CoCuAs (P4/nmm) was studied in GGA-PBEsol, where its magnetic moment equals 0.04 μB/atom.